Sc4YN5 in No. 12, -2% biaxial strain in the (001) plane by r2SCAN meta-GGA → longest N–neighbour distance in the first coordination sphere 2.385 Å, perpendicular strain ε_⊥ along the (001) normal 1.090 %
Sn6S5Se in No. 38 by rev-vdW-DF2 → cell volume per atom 25 Å^3/atom
PtNiSi2 in P4mm by r2SCAN meta-GGA → DOS within ~0.2 eV of E_F 0.231 states/eV per atom, mean Fermi velocity ⟨v_F⟩ 6.060 10⁵ m/s
ScSbSeTe2, ultrathin sheet by DFT (PBE) (remark: doubtful) → E_vac − E_CBM 4.3 eV
PtIrAl in P3m1 by DFT (PBE) → cell volume per atom 15 Å^3/atom
copper indium telluride in No. 12, +1% biaxial strain in the (100) plane by RPBE → DOS within ~0.2 eV of E_F 0.659 states/eV per atom, mean Fermi velocity ⟨v_F⟩ 5.561 10⁵ m/s
cubic perovskite barium titanate, -0.75% biaxial strain in the (001) plane by DFT (PBEsol) → electron effective mass 0.56 m0 [observed: unstrained BaTiO3 (P4mm): electron mass 6.5 m_e]
Cs2LiLaI6 in Fm-3m by DFT (PBEsol) → calculated E_gap 3.0 eV